First-principles data

DFT-HSE06 run on CuLaCsCl5 [C2/c, no. 15] finished: calculated least direct gap = 3.89 eV, calculated band gap with spin-orbit coupling = 3.85 eV, calculated least direct gap with spin-orbit coupling = 3.85 eV
r2SCAN+U run on Cr2K4O7 [C2, no. 5] finished: hole mass (at 12° from [101]) = 3.4 m_e, hole mass (along b) = 12 m_e, hole mass (at 8° from [10−1]) = 19 m_e
r2SCAN+rVV10 run on ScMnNa2Te4 [P2/m, no. 10] finished: volume = 27.6 Å³ per atom
DFT-r2SCAN run on ZrSiP2 [Pm, no. 6] finished: volume = 17.0 Å³ per atom
DFT-r2SCAN run on TaLi4O5 [I4/m, no. 87] finished: magnetisation = 0.13 T, spin polarisation at Fermi level = -100 %
DFT-r2SCAN run on Pt3NiY4 [Pm, no. 6] finished: elastic constant (C46) = 1.6 GPa
r2SCAN+rVV10 run on Bi2Mg2Ba3Sb2 [C2/m, no. 12], 121Sb Mössbauer spectrum finished: isomer shift against InSb (Sb) = 0.56 mm/s, quadrupole coupling (Sb) = -18.30 mm/s, field gradient Vzz (Sb) = 41.7 ×10²¹ V/m², field gradient's asymmetry (Sb) = 0.27
r2SCAN+U+rVV10 run on FeSb2O3Br2 [P-1] finished: energy above hull = 0.0 meV/atom, density = 5.12 g/cm³, formation energy with spin-orbit coupling = -1.280 eV/atom
r2SCAN+rVV10 run on C10H12AgF3N2O2 [P-1, no. 2] finished: electron mass (at 6° from [1−10]) = 6.4 m_e, electron mass (along [110]) = 14 m_e, electron mass (at 5° from the normal to the ab plane) = 32 m_e
DFT-r2SCAN run on Ga4FeLa [Pmma, no. 51] finished: volume = 18.4 Å³ per atom
DFT-r2SCAN run on CrMoHf [Imma, no. 74] finished: field gradient Vzz (Hf) = -2.78 ×10²¹ V/m², field gradient's asymmetry (Hf) = 0.09, quadrupole coupling size (Hf) = 227 MHz, highest NQR line (Hf) = 48.6 MHz, field gradient Vzz (Mo) = 5.02 ×10²¹ V/m², field gradient's asymmetry (Mo) = 0.54
DFT-r2SCAN run on CaPdZn [Pnma] finished: mean Bader basin volume (Ca) = 14.0 Å³, mean Bader basin volume (Pd) = 27.3 Å³, mean Bader basin volume (Zn) = 18.6 Å³
DFT-r2SCAN run on GaMn4Mo [F-43m, no. 216] finished: electrons per atom (filled shells, Mo 4d) = 5.4, band centre from the Fermi level (filled shells, Mo 4d) = -2.58 eV, electrons per atom (filled shells, Mn 3d) = 5.9, band centre from the Fermi level (filled shells, Mn 3d) = -2.48 eV, electrons per atom (filled shells, Ga 4s) = 1.2, band centre from the Fermi level (filled shells, Ga 4s) = -7.77 eV
DFT-r2SCAN run on CaMg9Al3 [C2/m] finished: elastic constant (C46) = -0.1 GPa
DFT-r2SCAN run on Sc3TiGa12 [P4/mmm] finished: volume = 16.5 Å³ per atom
r2SCAN+rVV10 run on UHBr2 [P63/mmc] finished: sizes of spin moments (with spin-orbit coupling, U) = 2.18 μB